When a Zn atom (bonded to 3 O; to 4 O without the defect; 2.62 Å from the defect) at an O vacancy (charge +2; the missing O was bonded to 2 Ga and 2 Zn; nearest metals Ga at 2.5 Å, Zn at 2.6 Å, Zn at 3.0 Å, Ga at 3.1 Å and Zn at 3.1 Å) in non-crystalline Ga-Zn oxide of metal composition Ga:Zn = 1:1 is calculated with DFT (r2SCAN) (remark: not checked against measurements; a learned potential made the glass; without the cell's charged background, about 0.2 eV higher per unit of positive charge; with the core hole its sign may differ), the initial-state Zn 1s core-level binding energy shift relative to the Zn average in the defect-free film is 1.10 eV and the defect-induced initial-state shift in the Zn 1s binding energy of the same atom is 0.71 eV.
We ran transition-state theory on r2SCAN+rVV10 on the reaction Si-CH3 + H2O → Si-OH + CH4 of one molecule with one Si-CH3 bond in hydrogenated amorphous silicon carbide (a-SiC:H, 42 at.% H, Si₄₀C₄₄H₆₀ cell) (for one typical 1.88 Å bond joining the target Si (neighbors: 1 H, 3 C) to the leaving C (neighbors: 3 H, 1 Si, angles to this bond 109°, 111° and 115°)) (remark: not checked against measurements; the glass is a bond-switching model; may be several orders of magnitude too high; no tunnelling or back reaction) and found that its log10 of the first-order rate constant in s⁻¹ at 25 °C for a molecule adjacent to the bond is -24.8 and its log10 of the reaction rate per bond in s⁻¹ at 25 °C, in equilibrium with the gas at 1 bar is -33.4.
We ran r2SCAN+rVV10 on a single Ru adatom on Si-substituted Cu(100) (Si in 1/4 of the top layer) (remark: the adatom is metastable, as it's lower once it enters or rearranges the surface; functionals disagree on its spin; the added element's arrangement is assumed) and found that its d(ad–Si), shortest, most stable site is 2.25 Å, its vertical adatom height in the most favourable adsorption site, referenced to the clean surface's outermost atom is 1.47 Å, its Bader charge in the ground-state adsorption site is -0.50 e and its abs(ms) of the adatom from Hirshfeld partitioning, lowest-energy adsorption site is 1.66 μB.
When a C atom (in C5H7O; bonded to O and 2 C) of reacted acetylacetone (enol) (split into C5H7O (on Si) and OH (on Si)) on bare Si(100), with buckled dimers (p(2×2)) (coverage 0.85 per nm²) is calculated with r2SCAN on r2SCAN+rVV10 geometries (remark: other products may be lower), the initial-state Bader charge of C (no core hole) is 0.78 e.
When the surface reaction OOH_ads → O₂_ads + H_ads on single-crystal Rh(111) is calculated with harmonic transition-state theory on RPBE//rev-vdW-DF2 (remark: a bond is so stretched that an adsorbate may be little more than its pieces; the barrier may be far too high, as the path may not begin at the reactant's lowest pose; only an estimate, as no saddle converged), the log10 k_fwd (s⁻¹) at 200 °C is 6.4, the log10 k_fwd (s⁻¹) at 300 °C is 7.2 and the log10 k_fwd (s⁻¹) at 400 °C is 7.8.
We ran r2SCAN ΔSCF on r2SCAN+rVV10 geometries on a C atom (in C5HF6O2; bonded to H and 2 C) of reacted hexafluoroacetylacetone (enol) (split into C5HF6O2 (on Al) and H (on O)) on clean (0001)-oriented α-Al₂O₃ surface (coverage 0.73 × 10¹⁴ cm⁻²) (remark: not checked against measurements; other products may be lower; less sure, as electrons probably drifted into a level that the hole pulls down) and found that its C 1s core-level shift (CLS) referenced to C bonded to H and 2 C atoms in gas-phase hexafluoroacetylacetone (Hhfac) is -0.91 eV and its final-state (screening) part of the C 1s shift (relative to C bonded to H and 2 C in gaseous Hhfac) is -1.04 eV.
We ran hybrid DFT (HSE06) on Al replacing In (Al(In)) in bixbyite indium(III) oxide in Ia-3, no. 206 (charge +1, spin 1/2, on the In site with 6 O at a mean 2.19 Å, about C2 symmetry, nucleus: In with 6 O at 2.17 to 2.25 Å, 4.84 Å from the atom with the most spin, mean of 2 alike) (remark: the isotropic part lacks core polarization) and found that its A_iso(¹¹⁵In) is -7.59 MHz and its ¹¹⁵In dipolar hyperfine coupling T (A∥ = A_iso + 2T) is 0.27 MHz.
When Ge replacing Si (Ge(Si)) in disilicon dinitride oxide in Cmc2₁, no. 36 (charge -1, spin 1/2, about C1 symmetry, nucleus: Si with 1 O at 1.64 Å and 3 N at 1.67 to 1.73 Å, 3.01 Å from the atom with the most spin) is calculated with PBEsol on HSE06 geometries (remark: this charge is never the stable one; the isotropic part lacks core polarization), the isotropic part of the ²⁹Si hyperfine tensor is 5.32 MHz and the anisotropic ²⁹Si hyperfine constant b (A∥ = a + 2b) is -1.23 MHz.
We ran binary-encounter-Bethe (BEB) theory on Hartree-Fock orbitals with an ωB97M-V threshold on gaseous MnCp(NH2) (name: amido(cyclopentadienyl)manganese) (remark: not checked against measurements; Hartree-Fock's electronic state may differ from DFT's) and found that its total EI cross section (50 eV) is 15.6 Å², its total EI cross section (70 eV) is 16.5 Å², its total EI cross section (100 eV) is 16.3 Å², its total EI cross section (200 eV) is 13.2 Å², its total EI cross section (500 eV) is 7.96 Å² and its total EI cross section (1000 eV) is 4.89 Å².
When ZrIn₂ in I4₁/amd, no. 141 (relaxed using the r2SCAN functional) is calculated with PBEsol + Boltzmann transport with a constant mean free path (remark: the same calculation in r2SCAN missed its lab check), the 295 K Hall concentration (unsigned, from the mean Hall coefficient) is 4.38 ×10²² cm⁻³ and the Hall-effect mobility at 295 K per nm of carrier mean free path is 0.632 cm²/(V s).
We ran r2SCAN+rVV10 on the initially bare MgO(100) surface at HF coverage of 2.8 nm⁻² (surface area of 1.41 nm² per cell) (remark: a rebuilt layer, which a real surface needn't reach) and found that its mean Bader charge of lifted surface Mg bonded to 4 F from the added atoms, before modification is 1.74 e, its final mean Bader charge on lifted surface Mg with 4 bonds to added F is 1.78 e, its ⟨d(Mg–O)⟩ before modification (unbroken back bonds, lifted surface Mg bound to 4 added F) is 2.098 Å and its mean intact Mg–O back-bond length after modification for a raised surface Mg atom bound to 4 added F is 1.947 Å.
We ran RPBE ΔSCF on r2SCAN+rVV10 geometries on a surface Ta atom (bonded to 5 N, and to N of the adsorbate; 0.6 Å below the adsorbate-free surface's top heavy atom; one of 2 alike) beside intact adsorbed SiMe2(NMe2)2 on clean c-TaN(100) with a distorted structure (coverage 0.65 × 10¹⁴ cm⁻²) (remark: its lab check passed, but had no case like this; the thin slab distorts; the surface is metastable, as it has a lower form; partly dissociated, with a bond stretched by over 18%; the slab is probably too thin, so it may be 0.4 eV off; its calibration, in a metal, may not carry over) and found that its binding energy of the Ta 4f7/2 photoemission line (zero at the Fermi level, calibrated using one measured line) is 23.70 eV.
We ran ωB97M-V//r2SCAN+rVV10 on the etch step (*O)SiF3 + HCl(g) → *OH + SiClF3(g) (HCl breaking the last Si-O back bond; once the site has reacted with 1 HF) on α-quartz SiO₂(0001) with 9.7 geminal OH groups per nm² (surface area of 1.44 nm² per cell) (remark: not checked against measurements) and found that its ΔE_ads before reaction (negative if bound) is -0.20 eV, its ΔE_rxn (separated reactants → separated products) is 0.37 eV, its E(adsorbed products) − E(separated reactants) is -0.07 eV and its product desorption energy is 0.44 eV.
We ran RPBE on r2SCAN geometries on an extra Nb atom in amorphous Ta4N5 (relaxed from the largest voids, mean over sites) (remark: the same calculation in r2SCAN missed its lab check; a learned potential made the glass; single hops understate the barrier to diffusion) and found that its minimum migration energy for one hop is 1.78 eV and its solution energy at the transition state of the lowest-barrier hop (bulk Nb reference) is 1.76 eV.
We ran DFT (PBEsol) on a Zr-vacancy complex (V(Ag)–Zr(Ag)) in elemental silver (in the energetically most favorable arrangement on its migration route) (remark: a rival form or path lies close; this method missed its lab check) and found that its defect relaxation volume is -0.6 Å^3.
When SrTiO₃ perovskite with 1 Zn on Ti sites and 1 oxygen vacancy per 8 f.u. (lowest-energy config. found, stress σ = 0, s.g. P1) is calculated with HSE06 on r2SCAN+rVV10 geometries (remark: not checked against measurements; its symmetry isn't settled), the calculated band gap is 2.9 eV.
We ran DFT (r2SCAN) on an In atom (with a share of the trapped electrons; neighbours O at 2.16, 2.17, 2.32 and 2.39 Å; nearest metal Ga at 2.64 Å; 2.59 Å from the defect) at an O vacancy holding one H (charge -1; as H on metal; the missing O was bonded to 2 Ga and 1 Zn; nearest metals Ga at 2.0 Å, Ga at 2.2 Å, In at 2.6 Å, Zn at 2.6 Å and Ga at 3.3 Å) in InGaZnO₄ (amorphous, low density, 5.24 g/cm³) (remark: not checked against measurements; a learned potential made the glass; it may ionize in a larger cell; metals trap two of the electrons, and in HSE06 such forms are almost never as stable as charge +1; without the cell's charged background, about 0.2 eV higher per unit of positive charge; with the core hole its sign may differ) and found that its initial-state In 1s core-level binding energy shift relative to the In average in the defect-free film is 0.22 eV and its defect-induced initial-state shift in the In 1s binding energy of the same atom is -0.45 eV.
We ran rev-vdW-DF2 on MoF₅* + H* → MoF₄* + HF* on the Si-terminated (10-11) surface of hexagonal MoSi₂ (remark: this method missed its lab check; the surface itself rearranges) and found that its activation energy Ea (reference: reactants adsorbed separately) is 1.68 eV.
We ran r2SCAN+rVV10 on isopropanol adsorbed on bare TiN(100) (1.16 nm² cell) (remark: its electronic state is in doubt) and found that its adsorption-induced dipole moment per cell, positive if its positive end points away from the surface is 0.29 e Å, its adsorbate-induced work function shift is -0.46 eV, its ΔE_ZPE of adsorption is 0.04 eV and its ΔS_ads (harmonic, 250 °C, 1 bar) is -163 J/(mol K).
When missing O atom near the interface of amorphous Al₂O₃ with amorphous InGa₃Zn₂O₈ (at a depth of 2.4 Å in amorphous InGa₃Zn₂O₈ from interface 1, with 2 Ga and 2 Zn nearest neighbors) is calculated with hybrid DFT (HSE06) (remark: one site in one model; one charge is only metastable; the glass itself may hold the carrier; includes a wider rearrangement of the stack; not converged with the cell's size; a lower structure may be missing; this method missed its lab check), the (+2/+1) charge transition level above the VBM of amorphous InGa₃Zn₂O₈ is 2.89 eV, the energy from the +2/+1 transition level up to the amorphous InGa₃Zn₂O₈ CBM is -0.03 eV, the (+2/+1) charge transition level above the VBM of amorphous Al₂O₃ is 2.65 eV and the energy from the +2/+1 transition level up to the amorphous Al₂O₃ CBM is 2.79 eV.
When cobalt segregated at the Cu(111)∥Ru(0001) coincidence interface (substituting on the most compressed Cu site, one solute atom per 0.72 nm², matched at 13:12 surface cells, rotated by 16.1°, Ru strained by -2.7% and -2.7%) is calculated with DFT (r2SCAN) (remark: not checked against measurements; an idealized interface, with no sites tried inside the Ru), the ΔE_seg (bulk Cu substitutional reference, negative = exothermic segregation) is 0.01 eV.
When the aqueous cleavage of the Si-N bond of Si(NH2)2-NH in the ring Si(NH2)2NH(SiH2NH)2 (a cluster model of silicon nitride) by HF with H3O⁺ (explicit solvation by 3 extra waters, 1 molar etchant in preassociated form, associative channel) is calculated with PBE0-D3(BJ)/SMD//B3LYP-D4 (remark: this method missed its lab check; the change with temperature is unreliable; probably overstates the barrier, as another protonated group would leave first; another path, with a much lower barrier, may be taken instead; ωB97M-V's Si-N barriers are far below those from measured etch rates), the log10(k_Eyring/s⁻¹) per bond at 80 °C with 1 mol/L pre-associated etchant is 9.0.
We ran rev-vdW-DF2 with HSE06 band edges on interstitial P in anatase TiO2 in I41/amd (with the pure elements as reservoirs) (remark: a lower state may be missing; an unsure finite-size correction; not checked against measurements) and found that its defect formation energy at mid-gap is -5.39 eV and its defect charge state q (EF at midgap) is 5 e.
When heavily indium-doped Si₃Ge (P-4m2) with 4.17% silicon-site substitution (1.5×10²¹ cm⁻³) (ordered alloy, periodic array of neutral dopants, site beside 2 Si and 2 Ge, at the undoped r2SCAN lattice, site symmetry mm2, no spin-orbit coupling) is calculated with LAK on r2SCAN geometries (remark: not checked against measurements; another form is close in energy, and other methods may prefer it), the dopant-induced VB edge shift (host-core reference) is 0.316 eV, the spectral weight retained by the valence band edge is 82 %, the percentage contribution of indium to the valence band maximum (VBM) is 10 %, the shift of the conduction band minimum on doping, referenced to the host atomic cores is 0.082 eV, the spectral weight retained by the conduction band edge is 97 % and the fraction of the conduction band edge state on indium is 2.4 %.
We ran B3LYP-D4/C-PCM on the third intermediate in the aqueous cleavage of the Si-N bond of Si(NH2)3-NHSiH3 (a cluster model of silicon nitride) by acetic acid (3 further explicit waters, etchant at 1 mol/L, associative path; at this point: adduct) and found that its distance between the central Si and the leaving N is 1.831 Å.
When an O atom (neighbours Zn at 1.99 Å (which has 4 O), In at 2.13 Å (6 O), In at 2.21 Å (5 O), In at 2.31 Å (6 O)) in amorphous phase of In-Ga-Zn-O with 5:1:3 cation stoichiometry (melt-quench model no. 2, without defects) is calculated with DFT (r2SCAN) (remark: not checked against measurements; a learned potential made the glass), the initial-state O 1s core-level binding energy shift relative to the O average in the defect-free film is -0.12 eV.
When an O atom (neighbours Ga at 1.90 Å (which has 4 O), Zn at 1.90 Å (4 O), In at 2.10 Å (6 O), In at 2.47 Å (6 O)) in amorphous phase of In-Ga-Zn-O with 1:2:1 cation stoichiometry (melt-quench model no. 3, without defects) is calculated with r2SCAN ΔSCF (remark: not checked against measurements; a learned potential made the glass), the EB(O 1s) − ⟨EB(O 1s, defect-free film)⟩ is -0.13 eV.
We ran HSE06 ΔSCF on an O atom (bonded to 2 Si at 1.61 to 1.67 Å with an angle of 122°; 1.9 Å into the amorphous SiO2 from the interface) in a stack of amorphous SiO2 on rutile SnO2(101) (remark: atoms' shifts narrowly missed their lab check; one small model of the interface; includes this model's interface dipole) and found that its core-level O 1s binding-energy shift (relative to the mean line inside the rutile SnO2) is 0.22 eV.
We ran hybrid DFT (HSE06) on Cr replacing Al (Cr(Al)) in α-aluminium fluoride in R-3c, no. 167 (remark: this method missed its lab check on levels) and found that its ZPL energy for hole capture by the -1 charge state is 7.91 eV, its E_rel (h⁺ capture at q = -1) is 2.05 eV, its average phonon energy ⟨ħω⟩ for hole trapping at a defect of charge -1 is 70 meV, its lower bound on the Huang–Rhys factor S for hole capture in charge state -1 is 29.0, its classical NMP hole-capture barrier (initial charge state -1) is 4.20 eV and its PL peak position for radiative hole capture by the -1 charge state is 5.87 eV.
When OH⁻-induced Si–Si bond breaking in water at Si(OH)-Si underneath the dimer of the H-passivated Si9 cage mimicking Si(100) (microsolvated by 3 extra waters, 1 mol/L etchant, associative route) is calculated with LC-ωPBE-D3(BJ)/SMD//B3LYP-D4 (remark: this method missed its lab check), the G_rel of the reactant complex (RC) at 25 °C, with the infinitely separated reactants set to zero is -13.2 kJ/mol, the activation free energy ΔG‡ from the isolated reactants to TS1 at 25 °C (H transfer with formation of the Si-O bond) is 41.1 kJ/mol, the ΔG(INT1, adduct) at 25 °C relative to separated reactants is 19.9 kJ/mol, the Gibbs energy change from the separated reactants to transition state 2 (Si–Si bond scission) at 25 °C is 27.6 kJ/mol, the ΔG(separated reactants → Int2) at 25 °C, with the bond cleaved and a new substituent on the central atom is 7.7 kJ/mol and the relative Gibbs energy of the third transition state (hydrogen transfer, 25 °C, separated reactants = 0) is 13.8 kJ/mol.
We ran r2SCAN+rVV10 on one CO molecule in amorphous Si₄₄N₆₂H₂₆ (a model of SiN:H at 20 at.% H concentration) (lowest-energy site in one cell, centered 2.11 Å from the nearest atom of the pristine glass, shortest contact C–H 2.05 Å) (remark: not checked against measurements; the glass is a bond-switching model; for the intact gas, which may also react with the glass) and found that its binding energy of the dissolved species in the host (free gas as zero, negative if bound) is 0.31 eV and its ZPE correction to E_sol is 0.05 eV.
We ran PBEsol + Landauer transport on S substituting for Si at the Σ3 (112)[1-10] symmetric tilt grain boundary in fluorite CoSi2 (segregant areal density 0.96 nm^-2) (remark: the same calculation in r2SCAN missed its lab check on pure metals' clean boundaries; may not be converged) and found that its added area-specific resistance vs. the undoped boundary is -0.24 fΩ m², its Sharvin-corrected specific resistance is 1.37 fΩ m², its average electron reflection coefficient is 52.8 % and its Landauer conductance per unit area is 0.3859 ×10¹⁵ S/m².